r2SCAN meta-GGA run on orthorhombic Cr₆PdGa₄(010) surface (Cmc2₁) finished: work function = 3.6 eV
r2SCAN+rVV10 run on trigonal AuAl₂TiS₅ (P3m1) finished: atomic volume = 19 Å3/atom